Simulation summary

1. reaction BClBr2(g) + e⁻ → BClBr(g) + Br⁻(g): r2SCAN-D4//ωB97X-D3(BJ) (remark: not checked against measurements) thermochemical threshold at 0 K 0.82 eV
2. SiHCl3 on O-precovered Mo(110) (half monolayer, threefold hollows, 2×1 periodicity), coverage 0.89 per nm², reacted: split into SiHCl2 (on O) and Cl (on Mo), 1 Si-Cl bond opened: rev-vdW-DF2 (remark: not checked against measurements; other products may be lower) reactive chemisorption energy, gas-phase reference (negative = exothermic) -1.73 eV
3. otherwise H-covered Si(001)-2×1, reaction Br* + H* → HBr(g) (recombinative desorption) at the two atoms of one dimer (Si-Br and Ge-H), 2.36 nm² cell: r2SCAN+rVV10 zero-point vibrational energy (ZPVE) correction to the reaction energy for forming the separated products -0.08 eV
4. α-Al2O3 (0001) (hydroxylated, bridging OH: 15.3 nm⁻²), Si atom (in Cl5Si2; bonded to 2 Cl and Si, and to 3 O of the surface) of the adsorbed product of the step O-H* + Si2Cl6 → O-Si(SiCl3)Cl2* + HCl (SiCl3 = trichlorosilyl), adsorption density 0.73 nm⁻²: HSE06 ΔSCF on r2SCAN+rVV10 geometries (remark: its lab check passed, but had no case like this; the product may have lower forms) binding energy Eb of the silicon 2p3/2 level with respect to the vacuum level of the surface without adsorbates (calibrated to one measured line) 106.44 eV
5. gas-phase reaction InMe2Cl → InMeCl + Me: ωB97M(2)//PBE0-D3(BJ) (remark: not checked against measurements) bond dissociation enthalpy at 298 K 266.8 kJ mol⁻¹
6. a 3-atom Pt cluster on monolayer 1T-SnS2, lowest form found, including any reaction with the surface: DFT (PBEsol) (remark: the same calculation in r2SCAN+rVV10 missed its lab check; it reacts with the surface, and a lower structure may well be missing) energy released per atom when isolated adatoms aggregate into the cluster (positive if exothermic) 0.63 eV, excess energy per atom relative to the bulk metal 0.19 eV
7. reaction Ta((CH3)3CN)(N(CH3)2)3(NH)* → Ta((CH3)3CN)(N(CH3)2)3* + NH* on N-terminated ε-TaN(10-11): RPBE//rev-vdW-DF2 (remark: this method puts whole depositions too far uphill) reaction energy with each species adsorbed separately -0.69 eV
8. splitting of CH2CO* into co-products CH2* and CO* on the (110) face of tungsten: RPBE//rev-vdW-DF2 activation energy from the adsorbed reactant 0.67 eV, ETS − E(gas-phase reactant) -1.34 eV
9. monoclinic HfO2 (space group P21/c), interstitial Co, charge +3, spin 1, about Ci symmetry, nucleus: O with 3 Hf at 2.07 to 2.08 Å, 3.64 Å from the atom with the most spin, mean of 2 alike: HSE06 hybrid DFT ¹⁷O isotropic hyperfine coupling constant -0.68 MHz, ¹⁷O dipolar hyperfine coupling T (A∥ = a_iso + 2T) -0.64 MHz, e²qQ/h for ¹⁷O -0.82 MHz, ηQ 0.88, integrated spin magnetization in the atom's Voronoi volume 0.003 electrons, p contribution to the site's PAW-sphere spin magnetisation 0.003 electrons
10. reaction Ru(tmm)(CO)3* + O* → Ru(CH2C(CH)CH2)(CO)3* + OH* on Ru(10-15), tmm: trimethylenemethane: rev-vdW-DF2 (remark: this method missed its lab check; a lower path, on which other bonds change too, may exist; only an estimate, as no saddle converged) E_act vs. separately adsorbed reactants 1.63 eV
11. bare (101) surface of anatase TiO2, ordered monolayer of the thiol C11H24S (R-SH → RS* + H*, R = undecyl, H* on a surface anion): optB88-vdW on rev-vdW-DF2 geometries (remark: this kind of calculation missed its lab check; at one density or more, protons moved, so the layer isn't quite the equation's product) surface coverage that minimizes the energy per molecule (out of 2.58, 3.45 and 5.17) 2.58 molecules/nm²
12. amorphous Si3N4, reaction Si-N + NH3 → Si-NH2 + H-N of one molecule with one Si-N bond, at one 1.74 Å bond picked as typical, with the attacked Si bonded to 4 N, and the leaving N to 3 Si at angles of 109° and 130° to the bond: PBE0-D3(BJ) on r2SCAN+rVV10 geometries (remark: the same calculation in r2SCAN+rVV10 missed its lab check on reaction energies; a learned potential made the glass; other bonds change too; the attacked bond doesn't fully break) reaction energy ΔE referenced to the isolated molecule and the bare glass, negative if favorable 1.33 eV